DFT results

[LAK + Landauer transport] the Σ39 (752)[-111] symmetric tilt grain boundary in fcc Al (remark: the same calculation in r2SCAN missed its lab check): RA product = 0.393 fΩ m², average reflection probability R = 34.9 %, specific Landauer conductance (per unit area) = 0.8863 ×10¹⁵ S/m²
[RPBE//r2SCAN+rVV10] SnF4(001) surface, reaction Sn(hfac)2* + F* + Hhfac(g) → Sn(hfac)3* + HF(g) at a top Sn atom (originally bonded to 6 F), periodic surface cell, 1.65 nm² in area (remark: not checked against measurements; a state may be metastable; crowded by its periodic images): reaction energy ΔE for taking up the ligand = 1.21 eV
[RPBE on rescaled r2SCAN geometries] rhodium aluminide [Pm-3m], unsupported nanowire of diameter 1.16 nm with its axis along [100], made, longitudinal transport at 300 K, one 24-atom Al12Rh12 unit per period (remark: not checked against measurements): ballistic conductance = 10.7 G₀, ballistic conductance per unit area = 0.757 ×10¹⁵ S/m², Sharvin conductance per unit area relative to the bulk value = 1.58, conductivity relative to bulk at the same constant relaxation time = 1.18
[r²SCAN] amorphous gallium zinc oxide with an atomic Ga:Zn ratio of 1:1, O atom (bonded to 2 Ga and 2 Zn at 1.90 to 2.35 Å), quenched structure 1, no defects (remark: such values missed their lab check; a learned potential made the glass): ¹⁷O quadrupolar coupling constant C_Q = -3.79 MHz, EFG tensor asymmetry = 0.48
[r2SCAN-D4//ωB97X-D3(BJ)] Br-atom loss on electron ionization of gaseous SBr2 (products: SBr⁺ + Br + 2 e⁻) (remark: not checked against measurements): thermodynamic threshold energy at 0 K = 11.33 eV
[r2SCAN+rVV10] clean TiN(100) surface, chlorotrimethylsilane adsorbed, 1.16 nm² of surface per supercell (remark: its electronic state is in doubt): adsorption-induced dipole moment per cell, positive if its positive end points away from the surface = 0.38 e Å, ΔΦ = -0.61 eV, ZPE correction to the adsorption energy = 0.01 eV, harmonic adsorption entropy at 250 °C and 1 bar = -154 J/(mol K)
[harmonic transition-state theory on RPBE//rev-vdW-DF2] reaction Mo(N(CH3)2)4* → Mo(CH3NCH2)(N(CH3)2)3* + H* on Mo/N-terminated β-Mo2N(001): log10 k_fwd (s⁻¹) at 200 °C = 6.1, log10 k_fwd (s⁻¹) at 300 °C = 7.3, log10 k_fwd (s⁻¹) at 400 °C = 8.1, log10 of the reverse rate constant in s⁻¹ at 300 °C, per site at unit coverages = 3.6, log10 of the reaction probability per incident gas molecule at 300 °C = -11.8
[rev-vdW-DF2] reaction (Cp)* → CHCHCHCHCH* on Ni/Si-terminated NiSi(111) (remark: not checked against measurements): reaction energy relative to isolated adsorbed species, without coadsorbate interactions = 0.45 eV
[r2SCAN-D4//ωB97X-D3(BJ)] SiCl2(OH)⁺ + OH + 2e⁻ channel in electron ionization of gas-phase SiCl2(OH)2 (remark: not checked against measurements): thermodynamic threshold energy at 0 K = 13.04 eV
[HSE] V_O–NH complex near the a-SiO2/a-InGaZnO4 interface (model 2), in the amorphous InGaZnO4, 1.3 Å away from interface 2 (remark: one site in one model): total spin moment in charge state +3 = 1 μB, largest Hirshfeld-projected spin on any one atom, an N atom, charge state +3 = 0.57 μB
[HSE06 (partly with r2SCAN force constants) + T-matrix and Boltzmann transport] zinc-blende Ge0.5Si0.5 [F-43m], Ni in an interstitial position (Ni_i), ordered host, 1×10²⁰ defects per cm³ in charge state 0 (remark: the same calculation in r2SCAN missed its lab check; the real, disordered material conducts heat much less well; rough, as an atom is too loosely held to be harmonic): mean defect scattering rate of 0.5 THz phonons = 0.0091 ns⁻¹, mean defect scattering rate of 1 THz phonons = 0.20 ns⁻¹, mean defect scattering rate of 1.5 THz phonons = 25 ns⁻¹, mean defect scattering rate of 2 THz phonons = 6.1 ns⁻¹, mean defect scattering rate of 3 THz phonons = 50 ns⁻¹, mean defect scattering rate of 4 THz phonons = 68 ns⁻¹
[r2SCAN+rVV10] a-SiO2 with 4.1 F/nm², reaction Si* + F* + CH4(g) → Si(CH3)* + HF(g) at a top Si atom (originally bonded to 3 O and 1 F), periodic surface cell, 1.45 nm² in area (remark: not checked against measurements; one patch of a glass that a learned potential made): reaction energy ΔE for taking up the ligand = 1.48 eV
[scalar-relativistic ωB97M-V] Rb + Ta system (two neutral atoms in free space), lowest-energy state found, zero impact parameter, as a function of c.m. collision energy (remark: not checked against measurements): closest-approach distance at 300 eV = 0.935 Å, closest-approach distance at 1000 eV = 0.688 Å, closest-approach distance at 3000 eV = 0.508 Å
[rev-vdW-DF2//r2SCAN+rVV10] a-Si3N4 with an areal density of 4.3 per nm² for NH2 and 4.3 per nm² for NH, SiH3Cl adsorbed, 1.16 nm² of surface per supercell (remark: not checked against measurements; one patch of a glass that a learned potential made; the slab has a lower form): molecular ΔE_ads (negative for binding) = -0.80 eV
[a mean-field microkinetic model on r2SCAN+rVV10//rev-vdW-DF2 (worse than guessing on published processes)] thermal ALD cycle MoCl5 → purge → SiH2I2 → purge for MoSi2 on Si-terminated MoSi2(112) of the tetragonal phase, doses: 10 Pa for 2 s then 100 Pa for 10 s, with 5 s purges (remark: this model missed its lab check; some by-products' volatility is assumed; saturation is unsure, as dense layers rebuild the surface; no growth of MoSi2, with solid MoCl3 favoured; that may be false, as this functional puts deposition too far uphill; not yet steady): net Mo atom uptake per ALD cycle at 100 °C = 0.00 atoms/nm², net Si atom uptake per ALD cycle at 100 °C = -0.0067 atoms/nm²
[harmonic transition-state theory on r2SCAN+rVV10//rev-vdW-DF2] the reaction Rh(CH2CHCH2)* → Rh* + CH2CHCH2* on Rh(111) (remark: the same calculation in rev-vdW-DF2 missed its lab check on barriers; the slab's lower magnetic state isn't used): log10 k_fwd (s⁻¹) at 200 °C = 9.0, log10 k_fwd (s⁻¹) at 300 °C = 9.5, log10 k_fwd (s⁻¹) at 400 °C = 9.8, log10 of the reverse rate constant in s⁻¹ at 300 °C, per site at unit coverages = 10.5
[r2SCAN with HSE06 band edges] m-zirconia, Na at the Zr position (NaZr) (remark: an unsure finite-size correction; the host's gap may be too narrow; the carriers probably lie mostly on the host's atoms): trap level Et − Ev (-1/-3) = 1.50 eV, trap depth Ec − Et (-1/-3) = 3.70 eV
[LAK + Landauer transport] C at the Σ9 (221)[1-10] symmetric tilt grain boundary in fcc Cu, interstitial, 5.21 solute atoms per nm² (remark: the same calculation in r2SCAN missed its lab check on pure metals' clean boundaries): ΔRA relative to the clean boundary = 0.276 fΩ m², RA product = 0.529 fΩ m², average reflection probability R = 37.6 %, specific Landauer conductance (per unit area) = 0.7096 ×10¹⁵ S/m²
[ωB97M-V//ωB97X-D3(BJ)] the gas-phase dissociative electron attachment e⁻ + PH2(CF3) → PH2⁻ + CF3 (remark: not checked against measurements): thermodynamic threshold energy at 0 K = 1.93 eV
[LAK on r2SCAN geometries] non-crystalline Ga2O3, H atom (neighbours Ga at 1.69 Å (which has 4 O), Ga at 1.69 Å (3 O); nearest O at 2.52 and 2.60 Å) at an O vacancy holding one H (charge 0; as H on metal; the missing O was bonded to 3 Ga; nearest metals Ga at 1.7 Å, Ga at 2.0 Å, Ga at 2.2 Å, Ga at 3.0 Å and Ga at 3.4 Å) (remark: a learned potential made the glass; this form is never the stable one in HSE06): s-orbital spin population in the atom's PAW sphere = 0.026 electrons
[r2SCAN-D4/SMD//B3LYP-D4] reaction Si(OH)3-SiH3 + F⁻ (Si-Si cleavage, aqueous, Si cluster model), with 2 extra explicit water molecules and 1 M etchant, via an associative route (remark: this method missed its lab check): ΔGPC relative to isolated reactants (T = 25 °C) = -93.2 kJ/mol
[rev-vdW-DF2] CCHCH(O)CCC adsorbed on Mo(110) (remark: this method missed its lab check): ΔE_form with CH4, H2O and H2 gases as the energy reference = 5.44 eV
[r2SCAN + T-matrix and Boltzmann transport] wurtzite indium nitride, Al at the In position (AlIn), defect conc. 1E20/cm³, charge 0 (remark: this method missed its lab check): mode-averaged phonon-defect scattering rate at 0.5 THz with only the interatomic force constants (IFCs) perturbed = 0.0084 ns⁻¹, mode-averaged phonon-defect scattering rate at 1 THz with only the interatomic force constants (IFCs) perturbed = 0.13 ns⁻¹, mode-averaged phonon-defect scattering rate at 1.5 THz with only the interatomic force constants (IFCs) perturbed = 0.71 ns⁻¹, mode-averaged phonon-defect scattering rate at 2 THz with only the interatomic force constants (IFCs) perturbed = 2.4 ns⁻¹, mode-averaged phonon-defect scattering rate at 3 THz with only the interatomic force constants (IFCs) perturbed = 26 ns⁻¹, mode-averaged phonon-defect scattering rate at 4 THz with only the interatomic force constants (IFCs) perturbed = 40 ns⁻¹
[HSE] silicon-I, Ti substitutional (TiSi), overall spin moment 0 μB when the defect charge is 0, 1 μB when it is -1: mass-weighted structural difference ΔQ = (Σ mi ΔR_i²)^½ between charge states 0 and -1 = 0.61 amu^½ Å, ΔR_max between charge states 0 and -1 = 0.02 Å
[r²SCAN] gold [Fm-3m], vanadium substitutional (remark: a doubtful electronic state; the same calculation in PBEsol missed its lab check): isotropic elastic dipole (positive for lattice expansion) = -1.5 eV
[scalar-relativistic Hartree-Fock] Ti + Y system (two neutral atoms in free space), lowest-energy spin-unrestricted solution found (remark: unlike r2SCAN's): number of unpaired electrons (nα − nβ) at r = 1.5 Å = 5, number of unpaired electrons (nα − nβ) at r = 1.6 Å = 5, number of unpaired electrons (nα − nβ) at r = 1.8 Å = 5, number of unpaired electrons (nα − nβ) at r = 2.2 Å = 3
[ωB97M-V without VV10//ωB97X-D3(BJ)] gaseous In(OiPr)2, name: diisopropoxoindium (remark: not checked against measurements): static isotropic electronic polarizability α_iso = 19.8 Å³
[transition-state theory on rev-vdW-DF2//r2SCAN+rVV10] Ge(110), with one H on each top Ge atom, etch step (*Ge)(*GeH)2GeH + HF(g) → (*Ge)(*GeH)2GeF + H2(g) (HF replacing H), 1.36 nm² cell (remark: r2SCAN+rVV10 missed its lab check on barriers): log₁₀[r(1 Torr, 25 °C)/s⁻¹] for reaction from the gas phase (r per free site) = -14.9, log₁₀[r(1 Torr, 250 °C)/s⁻¹] for reaction from the gas phase (r per free site) = -7.0, log₁₀[r(1 Torr, 600 °C)/s⁻¹] for reaction from the gas phase (r per free site) = -2.7, log₁₀[k(25 °C)/s⁻¹] for reaction from the adsorbed complex = -8.5
[GGA-PBEsol] orthorhombic antipolar Hf0.5Zr0.5O2 (space group No. 61, Pbca) containing gadolinium on 3.12% and tantalum on 3.12% of its cation sites, fully relaxed Hf15Zr15GdTaO64 supercell, one special quasi-random structure (remark: not checked against measurements): smallest pseudocubic lattice constant = 5.014 Å, second-longest pseudocubic lattice parameter = 5.066 Å, longest pseudocubic lattice parameter = 5.237 Å
[ωB97M-V/SMD//B3LYP-D4] aqueous cleavage of the Ge-O bond of Ge(GeH3)3-OH (a cluster model of germanium) by H2O2 (keeping its O-O bond), with 3 extra explicit water molecules and 1 M etchant, via an associative route (remark: this method missed its lab check): ΔGRC relative to isolated reactants (T = 25 °C) = 19.3 kJ/mol, Gibbs free energy of the first transition state (Ge-O bond formation and 2 H transfers) relative to the separated reactants at 25 °C = 104.5 kJ/mol, Gibbs free energy of the intermediate (adduct) relative to the separated reactants at 25 °C = 102.1 kJ/mol, ΔG(separated reactants → TS2) for Ge–O bond cleavage with 2 transfers of H at 25 °C = 103.0 kJ/mol, ΔGPC relative to isolated reactants (T = 25 °C) = 17.0 kJ/mol
[ωB97M-V//ωB97X-D3(BJ)] the gas-phase dissociative electron attachment e⁻ + AlMe(OH)2 → AlMe(OH)⁻ + OH (remark: not checked against measurements): thermodynamic threshold energy at 0 K = 4.49 eV
[ωB97M-V//ωB97X-D3(BJ)] reactant-complex minimum on the gas-phase potential energy surface for MoF6 + Si(NH2)4 → Mo(NHSi(NH2)3)F5 + HF, singlet; second reactant: a molecular model of an amino group; surface modeled: silicon nitride (remark: not checked against measurements): relative enthalpy at 298 K (vs. separated reactants) = -60.7 kJ/mol